DFT results

optB88-vdW on rev-vdW-DF2 geometries run on bare Ni(111), ordered monolayer of the phosphonic acid C12H24F3O3P (R-PO(OH)2 → RPO3H* + ½ H2, R = 12,12,12-trifluorododecyl), 4.81 molecules per nm², 1 per cell (remark: not checked against measurements) finished: reaction energy per molecule (from the uncoated surface and the gas, negative if favourable) = -2.89 eV
BEEF-vdW on rev-vdW-DF2 geometries run on pristine (111) facet of Al, ordered monolayer of the carboxylic acid C11H5F17O2 (R-COOH → RCOO* + ½ H2, R = 1H,1H,2H,2H-perfluorodecyl), 2.9 molecules per nm², 1 per cell (remark: not checked against measurements; a thicker slab binds a little more weakly) finished: reaction energy per molecule (from the uncoated surface and the gas, negative if favourable) = -2.48 eV
optB88-vdW on rev-vdW-DF2 geometries run on pristine (111) facet of Ir, ordered monolayer of the alkyne C6H10 (R-C≡CH → RCC* + ½ H2, R = butyl), 3.93 molecules per nm², 1 per cell (remark: not checked against measurements; a thicker slab probably binds a little more strongly) finished: reaction energy per molecule (from the uncoated surface and the gas, negative if favourable) = -1.86 eV
rev-vdW-DF2 run on hydroxylated wurtzite ZnO(0001), with 5.6 bridging OH per nm², ordered monolayer of the aminosilane C16H37NSi (O-H* + R-SiMe2(NMe2) → O-SiMe2R* + HNMe2, R = dodecyl), 2.77 molecules per nm², 1 per cell (remark: not checked against measurements; the polar slab has an unscreened field) finished: reaction energy per molecule (from the uncoated surface and the gas, negative if favourable) = -1.66 eV, reaction energy per area (from the uncoated surface and the gas, negative if favourable) = -4.6 eV/nm²
r²SCAN+rVV10 on rev-vdW-DF2 geometries run on bare MgO(100), ordered monolayer of the alcohol C18H38O (R-OH → RO* + H*, R = octadecyl, H* on a surface anion), 4.55 molecules per nm², 2 per cell (remark: not checked against measurements; protons moved, so the layer isn't quite the equation's product) finished: reaction energy per molecule (from the uncoated surface and the gas, negative if favourable) = -2.39 eV
r²SCAN+rVV10 on rev-vdW-DF2 geometries run on bare Cu(100), ordered monolayer of C6H6O (R-OH → RO* + ½ H2, R = phenyl), 5.26 molecules per nm², 2 per cell (remark: not checked against measurements) finished: reaction energy per molecule (from the uncoated surface and the gas, negative if favourable) = -0.94 eV, work function of the uncoated surface = 4.66 eV
rev-vdW-DF2 run on clean hexagonal La2O3(0001), ordered monolayer of the amine C6H7N (R-NH2 → RNH2*, R = phenyl), 3.74 molecules per nm², 2 per cell (remark: not checked against measurements) finished: reaction energy per molecule (from the uncoated surface and the gas, negative if favourable) = -0.99 eV, reaction energy per area (from the uncoated surface and the gas, negative if favourable) = -3.7 eV/nm²
r²SCAN+rVV10 on rev-vdW-DF2 geometries run on bare CoSi2(111), ending in a Si-Co-Si trilayer, ordered monolayer of the amine C4H11N (R-NH2 → RNH2*, R = butyl), 4.1 molecules per nm², 2 per cell (remark: not checked against measurements; not every molecule is bonded to the surface) finished: reaction energy per molecule (from the uncoated surface and the gas, negative if favourable) = -1.14 eV
rev-vdW-DF2 run on pristine (0001) facet of Ti, ordered monolayer of the phosphonic acid C4H11O3P (R-PO(OH)2 → RPO3H* + ½ H2, R = butyl), 3.85 molecules per nm², 2 per cell (remark: not checked against measurements; r2SCAN+rVV10's magnetism here may be an artefact; without spin, though the layer may be magnetic) finished: reaction energy per molecule (from the uncoated surface and the gas, negative if favourable) = -4.07 eV, reaction energy per area (from the uncoated surface and the gas, negative if favourable) = -15.7 eV/nm²
rev-vdW-DF2 run on bare AlN(10-10), ordered monolayer of C6H6O (R-OH → RO* + H*, R = phenyl, H* on a surface anion), 4.32 molecules per nm², 2 per cell (remark: not checked against measurements) finished: reaction energy per molecule (from the uncoated surface and the gas, negative if favourable) = -3.51 eV, reaction energy per area (from the uncoated surface and the gas, negative if favourable) = -15.2 eV/nm²
r²SCAN+rVV10 on rev-vdW-DF2 geometries run on bare TiN(100), ordered monolayer of the amine C10H6F17N (R-NH2 → RNH2*, R = 1H,1H,2H,2H-perfluorodecyl), 2.8 molecules per nm², 1 per cell (remark: not checked against measurements) finished: reaction energy per molecule (from the uncoated surface and the gas, negative if favourable) = -1.77 eV, work function of the uncoated surface = 2.79 eV